| Formula | Symmetry | System | Theory | Result |
|---|---|---|---|---|
| PdNi | - | film, in (11-20) orientation,, thickness ≈ 8 Å, Pt substituted for the outermost Pd | HSE06 | mean density of states in a window of roughly ±0.2 eV centred on E<sub>F</sub> 0.214 states/eV per atom; spin polarization P close to the Fermi level -12.34 %; largest atomic spin magnetic moment 1.299 μ_B |
| HfPdCu | P4/nmm | H<sub>i</sub><sup>0</sup>, 24-atom supercell | r2SCAN+D3(BJ)-ATM | mean density of states in a window of roughly ±0.4 eV centred on E<sub>F</sub> 0.278 states/eV per atom |